## IF5 on α-cristobalite SiO2(101) with 4.9 single silanols per nm², not dissociated, surface concentration 0.61E14 cm-2
ωB97M-V//r2SCAN+rVV10 results
remark: the same calculation in r2SCAN+rVV10 missed its lab check
E_ad (negative values indicate attraction to the surface): -0.69 eV

## EtOH adsorbed on Si(111), with one CH3 on each top Si atom, coverage 0.87 per nm², intact
r2SCAN+rVV10 results
remark: not checked against measurements
E_ad (negative values indicate attraction to the surface): -0.24 eV

## HCl/hydroxylated α-Al2O3(0001), bridging OH density 15.3 nm⁻², not dissociated, surface concentration 0.73E14 cm-2
r2SCAN+rVV10 results
remark: not checked against measurements; at best metastable, as a reacted form is lower in r2SCAN+rVV10
E_ad (negative values indicate attraction to the surface): -0.50 eV

## SiCl4 adsorbed on the hydroxylated monoclinic HfO2 (-111) surface (2.3 terminal OH/nm² and 2.3 bridging OH/nm²), not dissociated, surface concentration 0.76E14 cm-2
RPBE-D3//r2SCAN+rVV10 results
remark: not checked against measurements; at best metastable, as a reacted form is lower in r2SCAN+rVV10
E_ad (negative values indicate attraction to the surface): -0.86 eV